DFT results

At the r2SCAN+rVV10 level, non-crystalline B-N (31 at.% N, balance B, 2.935 g/cm3) (remark: a learned potential made the glass; this method failed its lab check; its conductivities tend to be low) shows an AF thermal conductivity at 100 K of 0.483 W/m-K, an AF thermal conductivity at 150 K of 0.938 W/m-K, an AF thermal conductivity at 200 K of 1.40 W/m-K, an AF thermal conductivity at 250 K of 1.80 W/m-K, an AF thermal conductivity at 400 K of 2.61 W/m-K and an AF thermal conductivity at 500 K of 2.91 W/m-K.
At the r2SCAN+rVV10 level, amorphous Ge15Te46Se39 (remark: a learned potential made the glass; this method failed its lab check; its conductivities tend to be low) shows an AF thermal conductivity at 600 K of 0.127 W/m-K.
At the r2SCAN+rVV10 level, non-crystalline Ge-As-Te-Se (30 at.% As, 22 at.% Te and 14 at.% Se, balance Ge) (remark: a learned potential made the glass) shows a mass density ρ<sub>m</sub> of 5.092 g/cm3, a Young's modulus of elasticity of 30.757 GPa, an average coordination number of 2.993, a bond length averaged over all bonds of 2.537 Å and an energy of formation of 0.028 eV per atom.
At the HSE06 level, C<sub>i</sub> in non-crystalline HfO<sub>2</sub> (arithmetic mean over sites) (remark: this method failed its lab check; a learned potential made the glass; often metastable) shows a charge-state transition level (−1/−3) referenced to the VBM of 4.01 eV and a charge-state transition level (−1/−3) under the CBM of 1.61 eV.